DFT results

[ωB97M-V//ωB97X-D3(BJ)] gaseous Mo(acac), name: (acetylacetonato)molybdenum (remark: a ground state's spin is unsure): lowest-energy spin multiplicity = 6
[RPBE ΔSCF on r2SCAN+rVV10 geometries] clean NiSi(010) (Pnma setting, b the shortest axis), surface Ni atom (bonded to 4 Si, and to Cl of the adsorbate; 0.2 Å above the adsorbate-free surface's top heavy atom) beside reacted WCl6 (split into Cl4W (on Ni and Si) and 2 × Cl (on Si)), 0.89 nm⁻² coverage (remark: its lab check passed, but had no case like this; the thin slab distorts; the surface is metastable, as it has a lower form; its calibration, in a metal, may not carry over; other products may be lower): Ni 2p3/2 XPS peak position on a Fermi-referenced binding-energy scale calibrated with one measured line = 852.86 eV
[r2SCAN+rVV10] N2H4 on Ir(111) bearing a (2×2) quarter layer of O at fcc sites, 0.98 intact molecules per nm²: deformation energy of the surface = 0.11 eV, deformation energy of the adsorbate = 0.16 eV, interaction energy (E_int) of the distorted fragments, adsorbate and surface = -2.30 eV, nonlocal correlation contribution to the adsorption energy (dispersion) = -0.31 eV, ΔZPE of adsorption = 0.11 eV, highest adsorbate harmonic frequency = 3486 1/cm
[r2SCAN + T-matrix and Boltzmann transport] AlN, phosphorus dopant on a nitrogen site, orientation-averaged, 1E20 defects/cm3, defect charge +1 e, 1 unpaired e⁻, free-carrier scattering not included (remark: this method missed its lab check on dopants that give free carriers; the defect's scattering is probably a little low; leaves out scattering by the defect's spin or reorientation): k_L (T = 200 K) = 162 W/m-K, k_L (T = 400 K) = 90.7 W/m-K, k_L (T = 600 K) = 67.0 W/m-K
[transition-state theory on optB88-vdW//r2SCAN+rVV10] a-HfO2 with a surface OH coverage of 6.7 per nm², reaction [C5H7O2]* + MoCl5 → Cl* + [C5H7O2]MoCl4* at a full inhibitor layer of acetylacetone (enol) (bound by Hacac + OH* → C5H7O2* + H2O; 3.3 per nm²), less one molecule per cell,, 10 Pa gas pressure, 1.19 nm² cell (remark: not checked against measurements; its electronic state is in doubt; one patch of a glass that a learned potential made; with estimated vibrations): lg(k/s⁻¹) for the reaction starting from the adsorbed state, 400 °C = 5.0
[HSE06 on r2SCAN geometries] R3m InGaZnO4 with 25% of the Zn atoms replaced by Nb (3.1×10²¹ cm⁻³), Ga and Zn on separate crystal planes, periodically arranged neutral dopants, cell fixed to the undoped r2SCAN one, spin-orbit interaction omitted (remark: this method missed its lab check): theoretical energy gap change of the dopant-free host with an equal number of excess electrons in a homogeneous neutralizing background = -0.244 eV, optical band gap widening (undoped host, same electron concentration, jellium background) = 1.878 eV, electron optical effective mass (undoped host, same electron concentration, jellium background) = 0.610 mₑ, unscreened plasma energy ħω_p of the undoped host at the same electron density in jellium = 2.63 eV
[r2SCAN+rVV10] molybdenum cluster (n = 5) on a bare alpha-phase MoO3(010) substrate, non-reacted adsorption configuration (remark: this method missed its lab check; an atom lies within the surface; a larger cell may hold a lower, longer shape): energy of the heaped or upright form less the flat-lying form = -0.64 eV
[B2GP-PLYP-D3(BJ)//ωB97X-D3(BJ)] the gas-phase ion-pair formation e⁻ + PbCl → Pb⁺ + Cl⁻ + e⁻ (remark: not checked against measurements): thermodynamic threshold (T = 0 K) = 6.72 eV
[r2SCAN+rVV10] (Ga, Ta) co-doped anatase TiO2 (4 Ga_Ti + 4 Ta_Ti in 8 f.u.), lowest-energy configuration in the search, zero-stress geometry, symmetry P2/c (remark: not checked against measurements): average length of the bonds to gallium = 1.981 angstrom, shortest nearest-neighbour bond length at Ga sites = 1.935 angstrom, CN_eff(Ga) = 5.9, maximum gallium offset with respect to its site in the ideal structure = 0.06 angstrom, average length of the bonds to tantalum = 1.973 angstrom, shortest nearest-neighbour bond length at Ta sites = 1.917 angstrom
[r2SCAN on r2SCAN+rVV10 geometries] dehydrated amorphous SiO2 surface exposing strained silicon atoms and bearing 1.4 free OH groups per square nanometer, surface Si atom (bonded to 3 O, and to O of the adsorbate; 1.5 Å below the adsorbate-free surface's top heavy atom) beside reacted hexafluoroacetylacetone (enol) (split into C5HF6O2 (on Si) and H (on O)), 0.69 nm⁻² coverage (remark: one small patch, and a learned potential made the glass; the surface is metastable, as it has a lower form; other products may be lower): initial-state Bader charge of Si (no core hole) = 3.24 e, Bader charge of Si with the core hole (hole charge included) = 3.50 e
[harmonic transition-state theory on RPBE//rev-vdW-DF2] reaction Ru(Me-amd)* + H* → Ru* + HMe-amd* on Ru(0001), HMe-amd: N,N'-dimethylacetamidine, Me-amd: N,N'-dimethylacetamidinate (remark: the saddle is only one stage's, and another may be higher; DFT didn't follow the whole path): base-10 logarithm of the per-site forward rate constant in s⁻¹ at 200 °C and unit coverages = -1.0, base-10 logarithm of the per-site forward rate constant in s⁻¹ at 300 °C and unit coverages = 1.5, base-10 logarithm of the per-site forward rate constant in s⁻¹ at 400 °C and unit coverages = 3.2, log10 of the reverse rate constant in s⁻¹ at 300 °C, per site at unit coverages = 4.9
[transition-state theory on r2SCAN+rVV10] bare Cu(110) slab, reaction BuSH → SH* + C4H9* (BuSH = butanethiol), 10 Pa gas pressure, 1.08 nm² cell (remark: this method missed its lab check on sticking probabilities; the product can fall back, so it assumes a further step that takes 1 s; with estimated vibrations): log10(net TOF / s⁻¹) at 150 °C, without competing reactions = 0.7, log10(net TOF / s⁻¹) at 250 °C, without competing reactions = 2.5, log10(net TOF / s⁻¹) at 350 °C, without competing reactions = 2.2, log10(net TOF / s⁻¹) at 450 °C, without competing reactions = 1.0